First-principles data

r²SCAN+rVV10 predicts that Hf<sub>0.5</sub>Zr<sub>0.5</sub>O<sub>2</sub> in the tetragonal P42/nmc phase with 9.38% yttrium and 9.38% vanadium substitution on the cation sublattice (stress-free, Hf<sub>13</sub>Zr<sub>13</sub>Y<sub>3</sub>V<sub>3</sub>O<sub>64</sub> SQS supercell, one configuration) has a Bader charge of Y (average) of 2.26 e, a Bader charge of Hf (average) of 2.74 e, a Bader charge of Zr (average) of 2.69 e, a Bader charge of V (average) of 2.33 e and a Bader charge of O (average) of -1.32 e.
r²SCAN+rVV10 predicts that polar orthorhombic (Pca21) ZrO<sub>2</sub> with Y on 6.25% of the cation sites and W on 3.12% of the cation sites (stress-free, Zr<sub>29</sub>Y<sub>2</sub>WO<sub>64</sub> SQS supercell, one configuration) has a Bader charge of Y (average) of 2.25 e, a Bader charge of Zr (average) of 2.69 e, a Bader charge of W (average) of 3.14 e and a Bader charge of O (average) of -1.34 e.
r²SCAN+rVV10 predicts that polar orthorhombic (Pca21) HfO2 with Y on 6.25% of the cation sites and compensating vacancies on 1.56% of the O sites (clamped to the polar phase's (111) plane at +2% biaxial strain, in its own lowest orientation, one quasi-random Hf30Y2O63 cell) has a Bader charge of Y (average) of 2.24 e, a Bader charge of Hf (average) of 2.73 e and a Bader charge of O (average) of -1.37 e.